DFT results

Crystal; System; Functional; Remark; Zn segregation energy relative to the central layer of the film, negative for favorable segregation [eV per Zn]
unsupported (100) nanosheet comprising 6 cationic layers of orthorhombic Pca21-Hf0.5Zr0.5O2; P along c, Hf/Zr alternating planes, 1×2, bare, 1×Zn_Hf and 1×V_O per 51 Å² cell, dopants in cation layer 2 from the undoped film's lower-vacuum-level face; PBEsol on r2SCAN+rVV10 geometries; "the same calculation in r2SCAN+rVV10 missed its lab check; the doped film is only metastable with the dopants in the middle; includes a rearrangement of a face with the dopants in the middle"; -0.593